According to r²SCAN, a Ga atom (bonded to 4 O; 3.87 Å from the defect) at interstitial H (charge -1; as a hydroxyl; nearest metals Ga at 2.4 Å, Zn at 2.7 Å, Ga at 2.7 Å, Ga at 3.0 Å and Zn at 3.1 Å) in amorphous Ga-Zn oxide (Ga:Zn = 2:1) (remark: not checked against measurements; a learned potential made the glass; metals trap two of the electrons; without the cell's charged background, about 0.2 eV higher per unit of positive charge; with the core hole its sign may differ) has an initial-state Ga 1s binding-energy shift (relative to its element's mean in the defect-free film) of 0.52 eV and an initial-state Ga 1s binding-energy shift (relative to the same atom without the defect) of 0.08 eV.
At the r²SCAN level, a Ga atom (bonded to 4 O; 2.58 Å from the defect) at an O vacancy (charge 0; the missing O was bonded to 3 Ga; nearest metals Ga at 1.2 Å, Ga at 1.7 Å, Ga at 2.6 Å, Ga at 3.1 Å and Ga at 3.1 Å) in a-Ga-Zn-O (cation ratio Ga:Zn = 5:1) (remark: not checked against measurements; a learned potential made the glass; includes a lasting rearrangement of the glass; with the core hole its sign may differ) shows an initial-state Ga 1s binding-energy shift (relative to its element's mean in the defect-free film) of -0.07 eV and an initial-state Ga 1s binding-energy shift (relative to the same atom without the defect) of -0.21 eV.